Formula & System & Theory & Si–Sb_LG distance (LG: leaving group) [Å] & Unsigned wavenumber of the imaginary mode [cm⁻¹] \\
\hline
the third transition state in the aqueous oxidation of the Si-Sb bond of SiH2(OH)-SbH2 (a cluster model of antimony-doped silicon) by H2O2 with F⁻ & 3 further explicit waters, etchant at 1 mol/L, its parts already together, multistep oxidation; at this point: Sb-O forms, O-O breaks and 3 H transfers & B3LYP-D4/C-PCM & 3.762 & 595 \\